Computed values

Within LAK on r²SCAN geometries, an O atom (bonded to 2 In and 2 Zn; 2.59 Å from the defect) at interstitial H (charge -1; as H on metal; nearest metals Zn at 1.7 Å, Zn at 1.7 Å, Zn at 2.1 Å, In at 3.4 Å and Zn at 3.5 Å) in indium zinc oxide (amorphous, 1 In per 1 Zn) (remark: such values missed their lab check; a learned potential made the glass; usually not the lowest form at this charge; includes a lasting rearrangement of the glass) is found to have a C_Q(¹⁷O) of -3.21 MHz. the Co adatom on pseudomorphic 2 ML Ru/Pt(111) was studied in PBEsol (remark: the same calculation in r2SCAN+rVV10 missed its lab check on metal adatoms; the added element's arrangement is assumed), where its Ead, free-atom reference (negative for exothermic adsorption) equals -4.803 eV. The band of the bend of CH bonded to two C and Ru (the 7th highest in wavenumber of 7 such; 6 modes per cell) at the reacting site after the step RuCp2 → Ru(C5H5)* + C5H5* on Ru(0001) with no preadsorbed species (1.0 nm² cell) was studied in r²SCAN+rVV10 (remark: not checked against measurements; the product may have lower forms), where its surface-normal component of the infrared intensity per cell equals 48 km/mol. Solute Be atoms in titanium silicide TiSi (Pnma, No. 62) (rich limits set by the pure elements or spontaneous vacancies, ignoring other compounds) was studied in r2SCAN (remark: this method missed its lab check), where its Ti-rich equilibrium activation enthalpy of diffusion via V_Si, with its most stable site as the zero of energy equals 4.11 eV and its equilibrium activation energy Q for diffusion via Si vacancies in the Si-rich limit, measured from its lowest-energy site equals 5.72 eV. Within PBEsol on HSE06 geometries, a hafnium substitutional on aluminum paired with a lithium substitutional on aluminum in wurtzite AlN (P6_3mc, No. 186) (charge +1, spin 1, about Cs symmetry, nucleus: Al with 4 N at 1.87 to 1.89 Å, 1.89 Å from the atom with the most spin, mean of 2 alike, the lower in isotropic coupling's size of 2 such) (remark: the isotropic part lacks core polarization) is found to have an isotropic ²⁷Al HFCC of -11.0 MHz and a ²⁷Al anisotropic hyperfine constant b (A∥ = a + 2b) of 0.49 MHz. Within r²SCAN+rVV10//rev-vdW-DF2, ScCp2Cl adsorbed on Al/Sc-terminated Al3Sc(111) precovered with 5.4 C2H5 per nm² (2.03 nm² cell) (remark: the same calculation in rev-vdW-DF2 missed its lab check on clean surfaces; it binds differently on the clean surface) is found to have a ΔΔE_ads vs. clean surface (positive = weaker binding) of 0.64 eV. An ordered monolayer of the sulfonic acid C18H38O3S (R-SO3H → RSO3* + ½ H2, R = octadecyl) on bare (110)-oriented tungsten surface was studied in rev-vdW-DF2 (remark: this kind of calculation missed its lab check), where its coverage Γ of lowest E per molecule (tested at 3.54, 4.04 and 4.72) equals 4.72 molecules/nm². Within LC-ωPBE-D3(BJ)/SMD//B3LYP-D4 with no outer waters, the aqueous conversion of [Bi(H3SiO4)2(H2O)3]⁺ (roughly square pyramidal, singlet, ligand bound by 2 O, protonated at O ×6) to [Bi(H3SiO4)2(H2O)4]⁺ (octahedral, singlet, ligand bound by 2 O, protonated at O ×6) (balanced by liquid water; ligand, in any protonation state: silicate) (remark: not checked against measurements) is found to have a standard Gibbs free energy change at 25 °C of 15.5 kJ/mol. Within HSE06 on r²SCAN geometries, a Zn atom (bonded to 4 O; 3.99 Å from the defect) at an O vacancy with one H 2.6 Å away (charge -1; as H on metal; the missing O was bonded to 1 Ga and 3 Zn; the metals nearest to the vacant site are Ga at 1.5 Å, Zn at 1.7 Å, Zn at 1.8 Å, Zn at 3.0 Å and Ga at 3.3 Å) in In-Ga-Zn oxide (amorphous, 1:3:2 metal atomic ratio) (remark: such values missed their lab check; a learned potential made the glass; metals trap two of the electrons, and in HSE06 such forms are almost never as stable as charge +1) is found to have a ⁶⁷Zn C_Q of 24.3 MHz. Within ωB97X-D3(BJ), the transition state of the gas-phase abstraction Ir(acac)3 + CH3 → Ir(CH3C(O)CHC(CH2)O)(acac)2 + CH4 (doublet path; acac: acetylacetonate) is found to have an imag. freq. (abs. value) of 1705 cm⁻¹, a total Hirshfeld charge of the reactant 1 fragment of -0.01 e and a net spin population on the first reactant fragment of 0.46. the surface reaction CCHCHCHC_ads → CHCHCHC_ads + C_ads over Rh(100) was studied in r²SCAN+rVV10//rev-vdW-DF2 (remark: not checked against measurements), where its ΔE of reaction with adsorbates at infinite separation equals -0.42 eV. Within PBEsol on HSE06 geometries, Ca on Ga's site next to Ti on Ga's site in β-Ga2O3 (C2/m) (charge +1, spin 1/2, on the Ga site with 6 O at a mean 2.00 Å and the Ga site with 6 O at a mean 2.00 Å, about C1 symmetry) is found to have a total spin-up minus spin-down population of the Ca atoms of 0.00 electrons, a total spin-up minus spin-down population of the Ga atoms of -0.01 electrons, a total spin-up minus spin-down population of the O atoms of 1.02 electrons and a total spin-up minus spin-down population of the Ti atoms of 0.00 electrons. A carbon substitutional on arsenic paired with a boron-site vacancy in c-BAs (in its lowest form at each charge) was studied in HSE06 (remark: the spin is unsure; not checked against measurements), where its Fermi level above EV at which the stable charge state changes between -1 and -2, for a hydrostatic volume change of -1.5% equals 1.106 eV, its Fermi level above EV at which the stable charge state changes between -1 and -2, for a hydrostatic volume change of +1.5% equals 1.118 eV, its (-1/-2) transition level above the valence band maximum under -2% biaxial (001) in-plane strain, for the lowest-energy orientation equals 0.875 eV, its (-1/-2) transition level above the valence band maximum under +2% biaxial (001) in-plane strain, for the lowest-energy orientation equals 0.856 eV, its ε(-1/-2) − E_VBM for the lowest-energy orientation under [110] uniaxial stress at -1% strain equals 0.989 eV and its ε(-1/-2) − E_VBM for the lowest-energy orientation under [110] uniaxial stress at +1% strain equals 1.067 eV. A germanium substitutional on yttrium paired with a nitrogen substitutional on oxygen in cubic Y2O3 (in its lowest form at each charge) was studied in r2SCAN (remark: not checked against measurements), where its defect relaxation volume for q = 0 equals -9.3 Å³, its lower bound over defect orientations of the formation energy change per unit tensile biaxial strain in the (001) plane, defect charge 0 equals 51 meV/%, its maximum dE_f/dε over defect orientations for biaxial tensile strain in the (001) plane, charge state 0 equals 106 meV/%, its dE_f/dε for uniaxial stress ∥ [110] (ε > 0 in tension, q = 0, min. over orientations) equals -5 meV/% and its maximum ∂E_form/∂ε over orientations, uniaxial tension along [110] with lateral relaxation, charge state 0 equals 46 meV/%. Within transition-state theory on r²SCAN+rVV10, the reaction SiH3Cl(g) → SiH2Cl* + H* (dissociative adsorption) at neighbouring atoms of two dimers in one row (bare Ge and bare Ge) on clean Si(001)-2×1 (2.36 nm² cell) (remark: this method missed its lab check on barriers; a state with two lone dangling bonds may have a lower, spin-polarized form) is found to have a log10 of the rate coefficient in s⁻¹ for crossing the barrier out of the adsorbed state at 800 °C of 9.0 and a log10 of the rate coefficient in s⁻¹ for crossing the barrier out of the adsorbed state at 1000 °C of 9.4. Within r2SCAN, an O atom (bonded to 2 Ga and 2 Zn; to 2 Ga and 1 Zn without the defect; 2.56 Å from the defect) at an O vacancy holding one H (charge -1; as H on metal; the missing O was bonded to 2 Ga and 1 Zn; nearest metals Ga at 1.4 Å, Ga at 1.8 Å, Zn at 2.8 Å, Ga at 3.2 Å and Ga at 3.3 Å) in gallium zinc oxide (amorphous, 5 Ga per 1 Zn) (remark: not checked against measurements; a learned potential made the glass; metals trap two of the electrons; without the cell's charged background, about 0.2 eV higher per unit of positive charge; with the core hole its sign may differ) is found to have an O 1s binding energy shift in the initial-state approximation, relative to the O mean in the pristine film of 0.16 eV and a ΔEB(O 1s, initial state) with respect to the same site in the defect-free cell of 0.43 eV.